Computed values

Cu3Au-type Ir₃Sc, r2SCAN-optimized geometry | LAK + Boltzmann transport with a constant mean free path (remark: the same calculation in r2SCAN missed its lab check) | apparent carrier concentration from the magnitude of the mean Hall coefficient at 295 K 11.4 ×10²² cm⁻³ | Hall mobility at 295 K normalized to a 1 nm mean free path 0.868 cm2/V·s
orthorhombic GaNiY (Pnma), r2SCAN-optimized geometry with lattice parameters b < a < c | r2SCAN+SOC + Boltzmann transport with a constant mean free path (remark: the same calculation in r2SCAN missed its lab check) | apparent carrier concentration from the magnitude of the mean Hall coefficient at 295 K 2.19 ×10²² cm⁻³ | Hall mobility at 295 K normalized to a 1 nm mean free path 1.78 cm2/V·s
orthorhombic Zn₅Rh₈B₄ (Cmmm), DFT-r2SCAN optimised structure, c0 < a0 < b0 | PBEsol + Boltzmann transport with a constant mean free path (remark: the same calculation in r2SCAN missed its lab check; so anisotropic that a polycrystal's value can lie far from the mean) | apparent carrier concentration from the magnitude of the mean Hall coefficient at 295 K 3.59 ×10²² cm⁻³ | Hall mobility at 295 K normalized to a 1 nm mean free path 0.922 cm2/V·s
hexagonal CuLi₂P (P6₃/mmc), r2SCAN-optimized geometry | r2SCAN + Boltzmann transport with a constant mean free path (remark: this method missed its lab check; the bands' parts of the mean Hall coefficient nearly cancel, so unequal scattering could change even its sign; so anisotropic that a polycrystal's value can lie far from the mean) | apparent carrier concentration from the magnitude of the mean Hall coefficient at 295 K 1.40 ×10²² cm⁻³ | Hall mobility at 295 K normalized to a 1 nm mean free path 0.946 cm2/V·s
D022-Ga₃Ti (I4/mmm), r2SCAN-optimized geometry | r2SCAN+SOC + Boltzmann transport with a constant mean free path (remark: the same calculation in r2SCAN missed its lab check) | apparent carrier concentration from the magnitude of the mean Hall coefficient at 295 K 2.82 ×10²² cm⁻³ | Hall mobility at 295 K normalized to a 1 nm mean free path 1.55 cm2/V·s
tetragonal Be₂CaGe₂ (P4/nmm), r2SCAN-optimized geometry | r2SCAN + Boltzmann transport with a constant mean free path (remark: this method missed its lab check; so anisotropic that a polycrystal's value can lie far from the mean) | apparent carrier concentration from the magnitude of the mean Hall coefficient at 295 K 1.32 ×10²² cm⁻³ | Hall mobility at 295 K normalized to a 1 nm mean free path 2.23 cm2/V·s
tetragonal CuZrSiP (P4/nmm), r2SCAN-optimized geometry | LAK + Boltzmann transport with a constant mean free path (remark: the same calculation in r2SCAN missed its lab check; so anisotropic that a polycrystal's value can lie far from the mean) | apparent carrier concentration from the magnitude of the mean Hall coefficient at 295 K 0.753 ×10²² cm⁻³ | Hall mobility at 295 K normalized to a 1 nm mean free path 2.58 cm2/V·s
tetragonal Ir₅Mg₂SiB₂ (P4/mbm), r2SCAN-optimized geometry | r2SCAN+SOC + Boltzmann transport with a constant mean free path (remark: the same calculation in r2SCAN missed its lab check; the mean Hall coefficient's sign depends on the scattering that is assumed; so anisotropic that a polycrystal's value can lie far from the mean) | apparent carrier concentration from the magnitude of the mean Hall coefficient at 295 K 5.44 ×10²² cm⁻³ | Hall mobility at 295 K normalized to a 1 nm mean free path 0.399 cm2/V·s